1. SiTa$_3$ (I-4): r2SCAN mean interband ε2 from 800 to 2500 nm 45
2. Ag3Ga5 (Imm2): r2SCAN unscreened plasma energy of free electrons 6.92 eV, least unscreened plasma energy over polarisations 5.86 eV, lowest plasmon 12.50 eV, plasmonic quality −ε1/ε2 at 633 nm 1.3, sunlight absorbed by an opaque piece 17 %, daylight through a 10 nm film 16 %